First-principles data

Formula; Space group; System; Theory; Ionisation energy [eV]
w-boron nitride; -; (11-20) face, 5.1 Å film; GGA-PBE; 6.57
tetragonal ordered Ge0.5Si0.5O2; P-421m; (100) face, 8.7 Å film; GGA-PBE; 8.34
CdHgTe2; R3m; (11-20) surface, 7.1 Å film; rSCAN; 5.39
CrI2Cl; -; two-dimensional structure; r²SCAN; 6.40